When S_{O} in rutile SnO₂ (total magnetization (μB): 0 for q = +6, 1 for q = +5, metastable minimum for q = +5) is calculated with r²SCAN + one-dimensional multiphonon theory with HSE06 coupling (remark: it has rearranged away from the named sites; one charge is never the lowest (negative U); the same atoms are lower as another defect; an unsure charge correction; the carrier changes its orbital on the way; from an extrapolated curve; other routes probably dominate; such values missed their lab check badly, and real capture can be far faster), the direct NMP electron capture cross section, 300 K, charge state +6 is 5.7e-15 cm².
We ran HSE06 on interstitial H near the GeO₂/Ge(001) interface (0.1 Å into the Ge from interface 2, bonded to 1 O at charge +1, bonded to 1 O at charge -1) (remark: one site in one model; a metastable level; the H stays a proton, with its electrons on the stack's own atoms; this method missed its lab check) and found that its thermodynamic transition level ε(0/-1) relative to the Ge valence band maximum is 0.15 eV, its EC − Et (0/-1, Ge) is 0.52 eV, its (0/-1) charge transition level above the a-GeO₂ VBM is 3.32 eV and its depth of the (0/-1) defect level below the conduction band edge of amorphous GeO₂ is 1.87 eV.
We ran transition-state theory with Eckart tunneling on ωB97M-V//ωB97X-D3(BJ) on the gas-phase abstraction Ru(EtCp)2 + F → Ru(cyclo[C(CHCH3)CHCHCHCH])(EtCp) + HF (remark: not checked against measurements; in ωB97M-V at 300 °C it's limited by collisions, so only an upper bound; overstated, as the saddle lies below the reactants; another path may be far faster) and found that its log10 of the fraction of collisions leading to reaction at 100 °C (high-pressure limit) is 0.0, its log10 of the fraction of collisions leading to reaction at 200 °C (high-pressure limit) is 0.0, its log10 of the fraction of collisions leading to reaction at 300 °C (high-pressure limit) is 0.0 and its log10 of the fraction of collisions leading to reaction at 400 °C (high-pressure limit) is 0.0.
We ran ωB97X-D3(BJ) on the gas-phase ligand exchange InH2Cl + SiH4 → InH3 + SiH3Cl and found that its entropy change of the reaction at 298 K and 1 bar is -0.8 J/(mol K) and its ZPE contribution to the enthalpy of reaction is -2.9 kJ/mol.
When a free-standing (110) nanofilm (thickness 0.83 nm) of HfSi₂ (space group Cmcm) (14-layer slab, Si-terminated on both sides, outermost Si–Si interlayer spacing 0.38 Å before relaxation, transport along [11̄0] at 300 K) is calculated with r2SCAN (remark: not checked against measurements), the ballistic conductance per unit width G/W is 2.64 G₀/nm, the ballistic conductance normalised to cross-sectional area is 0.247 ×10¹⁵ S/m², the specific ballistic conductance (G/A) divided by its bulk value is 1.02 and the CRTA conductivity divided by the bulk value at identical τ is 0.649.
When surface Al(C₂H₅)₃ splitting into Al(C₂H₅)₂ and C₂H₅, all adsorbed, on Al/Rh-terminated RhAl(110) precovered with 5.9 Cl per nm² (A = 1.01 nm²) is calculated with harmonic transition-state theory on RPBE//rev-vdW-DF2 (remark: the saddle has no imaginary mode on a rigid slab; the layer rearranges into a higher form than its reference, and a lower one may exist; any barrier to entering the layer is left out; may be too fast, as any rise to the separated fragments isn't counted), the log10(sr) at 300 °C, with sr the reactive sticking coefficient without blocking by the layer is -16.3.
We ran HSE06 ΔSCF on an As atom (bonded to 1 Ga at 2.48 Å, 1 As at 2.48 Å and 1 In at 2.63 Å; 1.4 Å from the defect's centre; 1.0 Å into the In0.5Ga0.5As from the interface) at an As dangling bond (backed by one As, one Ga and one In) with added F (charge -2; at the interface) in a stack of Al₂O₃ on arsenic-terminated (001) In₀.₅Ga₀.₅As (remark: atoms' shifts narrowly missed their lab check; one small model of the interface; the alloy is an ordered stand-in; the passivant doesn't stay bonded at the defect; the defect has rebonded away from its first site) and found that its As 3d BE shift vs. the same atom without the defect is -1.51 eV.
We ran HSE06 (partly with r²SCAN force constants) + T-matrix and Boltzmann transport on Niᵢ in wurtzite ZnO (q = +2, S = 2/2, without phonon–carrier scattering, orientational average) (remark: the same calculation in r2SCAN missed its lab check on dopants that give free carriers; the defect's scattering is probably a little low; leaves out scattering by the defect's spin or reorientation) and found that its defect density threshold for 10% suppression of κph at T = 300 K is 1.3e+19 per cm³ and its defect density threshold for 50% suppression of κph at T = 300 K is 2e+20 per cm³.
We ran HSE06 on r²SCAN geometries on an ordered substitutional alloy with Al occupying 1/16 of the Ge sites in Ge (space group Fd3̄m) (neutral Ge₁₅Al supercell, space group F4̄3m, uniaxial tension along [111], all other stress components relaxed) (remark: on a coarse k-mesh that may miss the band edges) and found that its energy gap Eg at the strain where the r2SCAN stress is largest (top of the filled states to bottom of the empty states, vanishing if the solute adds free electrons or holes) is 0.00 eV.
We ran r2SCAN on C_{La} in hexagonal La₂O₃ (total magnetization (μB): 3 for q = +4, 2 for q = +3, metastable minimum for q = +3) (remark: it has rearranged away from the named sites; the same atoms are lower as another defect; the spin is unsure; one charge would lose its carrier to a band; the host itself traps this carrier about as well; this method missed its lab check) and found that its (4+/3+) CTL above the VBM is -0.20 eV and its (4+/3+) CTL below the CBM is 4.43 eV.
When BeO (space group P63mc) (wurtzite structure, in tension along [0001], other stresses relaxed) is calculated with r2SCAN, the initial modulus of elasticity is 466 GPa.
We ran HISS on a Si dangling bond (backed by three O) with added Br near the interface of SiO2 on Si0.75Ge0.25(001) strained to Si (3.6 angstroms inside the SiO₂ (amorphous) from interface 2) (remark: one site in one model; the site was built around H, so may be tight; a lower structure may be missing; not checked against measurements) and found that its binding energy of Br relative to a free Br atom (positive if bound), charge state 0 before and after binding is 4.22 eV, its energy cost of removing the bound Br as a free atom with the Fermi energy at the valence band edge Ev of Si₀.₇₅Ge₀.₂₅ is 4.21 eV, its binding energy relative to an isolated Br atom with the Fermi level at midgap of Si₀.₇₅Ge₀.₂₅ (positive = bound) is 4.22 eV and its binding energy with respect to free atomic bromine for a Fermi level at the Si₀.₇₅Ge₀.₂₅ conduction-band edge (positive means favourable) is 4.22 eV.
We ran RPBE ΔSCF on r²SCAN+rVV10 geometries on a surface Ta atom (bonded to 5 N, and to F of the adsorbate; 0.7 Å below the adsorbate-free surface's top heavy atom) beside intact adsorbed CHF3 on bare cubic TaN(100), distorted (coverage 0.65 per nm²) (remark: its lab check passed, but had no case like this; the thin slab distorts; the surface is metastable, as it has a lower form; the slab is probably too thin, so it may be 0.4 eV off; its calibration, in a metal, may not carry over) and found that its Ta 4f7/2 binding energy (referenced to the Fermi level, calibrated to one measured line) is 23.79 eV.
We ran PBEsol on HSE06 geometries on Ca on Ga's site next to F on O's site in beta-Ga2O3 (space group C2/m) (charge +1, spin 1/2, on the O site with 3 Ga at a mean 1.91 Å and the Ga site with 6 O at a mean 2.00 Å, about C1 symmetry, nucleus: O with 3 Ga at 1.86 to 1.95 Å, 2.78 Å from the atom with the most spin) and found that its Fermi contact hyperfine coupling a_iso of ¹⁷O is -4.31 MHz, its electron–nuclear dipolar coupling constant T for ¹⁷O (A∥ = A_iso + 2T) is -10.8 MHz, its ¹⁷O quadrupolar coupling constant CQ is 5.91 MHz and its site spin magnetisation (Voronoi-cell integration) is 0.067 electrons.
We ran r2SCAN on a Zn atom (bonded to 4 O; 2.46 Å from the defect) at interstitial H (charge +1; as a hydroxyl; nearest metals Zn at 2.3 Å, Zn at 2.3 Å, Zn at 2.5 Å, Zn at 2.6 Å and Zn at 2.6 Å) in a-GaZnO (Ga:Zn = 1:5) (remark: such values missed their lab check; a learned potential made the glass; the sign means little, as η is near 1) and found that its ⁶⁷Zn quadrupolar coupling constant C_Q is -20.5 MHz and its electric field gradient asymmetry parameter is 0.95.
We ran collision-limit rate theory on PBE0-D3(BJ)//ωB97X-D3(BJ) on the protonolysis reaction HfH₂Cl₂(g) + H₂(g) → HfH₃Cl(g) + HCl(g) (remark: the same calculation in ωB97M-V missed its lab check on rates; no saddle was found, and the real rate may be far lower) and found that its upper bound on log10(k∞/cm³ molecule⁻¹ s⁻¹) at 100 °C is -37.2, its upper bound on log10(k∞/cm³ molecule⁻¹ s⁻¹) at 200 °C is -31.1, its upper bound on log10(k∞/cm³ molecule⁻¹ s⁻¹) at 300 °C is -27.1 and its upper bound on log10(k∞/cm³ molecule⁻¹ s⁻¹) at 400 °C is -24.3.